Simulation summary

| Formula | Symmetry | System | Method | Remark | Maximum zone-center phonon frequency (no LO-TO splitting) [cm⁻¹] |
|---|---|---|---|---|---|
| BeSc2P2Te | P-6m2, hexagonal | - | PBE | without LO-TO splitting | 890 |
| tetragonal WO3 | P4/nmm, tetragonal | [110] axis strained uniaxially by +3% | PET-MAD-S 1.6 (machine-learned potential) | without LO-TO splitting | 973 |